Calculated properties

| formula | space group | observed | functional | formation energy [eV/atom] |
|---|---|---|---|---|
| GaSe | I4/mcm | GaSe (phase not stated): formation enthalpy = -38 kcal/mol (298 K) | HSE06+D3 | -0.53 |
| Bi$_{2}$GeSe$_{4}$ | Cm | - | r²SCAN+D4 | -0.35 |
| barium tantalum oxide (Ba$_{3}$Ta$_{2}$O$_{7}$) | I4/mmm | - | r2SCAN meta-GGA | -3.09 |
| ordered Sn$_{0.75}$Ge$_{0.25}$ | C2 | - | r2SCAN meta-GGA | 0.08 |
| calcite-type AlBO$_{3}$ | R-3c | - | r2SCAN meta-GGA | -2.96 |
| intermetallic PrScPt$_{4}$ | F-43m | - | r2SCAN meta-GGA | -1.04 |
| Cu$_{4}$Si$_{5}$S$_{8}$ | I-4m2 | - | HSE06 hybrid DFT | -0.47 |
| magnesium palladium oxide (MgPdO$_{3}$) | R-3 | - | r2SCAN meta-GGA | -1.52 |